Simulation summary

Cr3Ni in Pm-3n by r²SCAN+rVV10 => electronic density of states near the Fermi level (within about 0.2 eV) 1.383 states/eV per atom
FeMnPtPd2Ni3 in Pm, pressure: 4.5 GPa by HSE06 (remark: doubtful: the cell isn't fully relaxed) => calculated band gap 0.00 eV
Lu3Co2Zn in P4/mmm by r²SCAN => atomic volume 18.7 Å3/atom
NaGaTe2 in Cccm by WC => electron effective mass 0.41 mₑ
Ba2AgAuIn in Pmmm by r²SCAN => electronic density of states near the Fermi level (within about 0.4 eV) 0.578 states/eV per atom
Co2Pd8Ga in C2/m by PBEsol => net magnetization 0.51 μB per atom
AuCuBi2O2Se2 in P-4m2 by MACE-MPA-0 (machine-learned potential) => atomic volume 18.7 Å3/atom
AlGa3S4Cl4 in Cm by rVV10 (remark: without LO-TO splitting) => highest optical phonon frequency at Γ 516 cm^-1
Sc6CoNi in Cmmm by r²SCAN (remark: doubtful: it includes the strain energy of another functional's geometry) => ΔE vs. I4/mmm order -50.77 meV/atom
YLuAu4O8 in I-4 by optPBE-vdW => electronic density of states near the Fermi level (within about 0.4 eV) 0.546 states/eV per atom
Sn3Ge12Pb in P3m1, ε_[11-20] = +0.5%, uniaxial by r²SCAN => E_strain 0.111 meV/atom, stress along the uniaxial loading direction (positive for tension) 0.430 GPa
Nb2CoAl3 in R-3m by HSE06 => atomic volume 14.6 Å3/atom
MnPt4Cd3 in Pmmm by PBEsol => longitudinal wave velocity of the polycrystalline aggregate 4.096 km/s, aggregate shear-wave velocity V_S 1.998 km/s, Debye temperature derived from elastic moduli 264.6 K
PtHgF6 in R-3, fixed NiHgF6 cell by r²SCAN => arithmetic mean of the Voigt and Reuss shear moduli 15.24 GPa, polycrystalline Young's modulus (Hill) 43.12 GPa, stiffness matrix element C11 118.0 GPa, stiffness matrix element C12 82.42 GPa, stiffness matrix element C13 75.43 GPa
CaPd2SiP in I4mm, ε_[100] = -1%, uniaxial by r²SCAN => atomic volume 16.9 Å3/atom
MnB4 in Immm, +4.5% [001]/[100] shear strain by r²SCAN+SOC => net magnetization 0.13 μB per atom
MgAl2SnO6 in P-3m1 by SevenNet-0 (machine-learned potential) => lowest optical-branch frequency at the BZ center (negative for an imaginary mode) 36.39 cm^-1
Cu2CdSiTe4 in Ama2, +4.5% [100]/[010] shear strain by r²SCAN (remark: doubtful) => electron effective mass 0.27 mₑ
SrIrRu in Imma by r²SCAN => B_0 145 GPa
TiRuAl5 in P4/mmm, -3% biaxial strain in (001), no Poisson relaxation by r²SCAN => mean NN distance 2.528 Å, min. Ru–1NN distance 2.432 Å, distance from ruthenium to the furthest atom in its first coordination sphere 2.432 Å
ZrV2C in Cmcm, +2.4% biaxial strain in (010), no Poisson relaxation by r²SCAN => calculated band gap 0.00 eV
CmSi2 in I41/amd by PBEsol => electronic density of states near the Fermi level (within about 0.2 eV) 0.667 states/eV per atom, spin polarisation near the Fermi level -40.19 %, max. atomic spin moment m_s 6.372 Bohr magnetons
LaHfSbO6 in P312, +1% equibiaxial strain in (11-20) by PBEsol0 => calculated band gap 5.79 eV
NbW2Ge2Si4 in Fmm2, -2.25% uniaxial strain along [010], other dimensions held by MS-PBEl => electronic density of states near the Fermi level (within about 0.2 eV) 0.277 states/eV per atom